With r²SCAN, we obtain for Sr2CrZn2As2O2 [I4/mmm] a calculated minimum direct energy gap of 1.04 eV.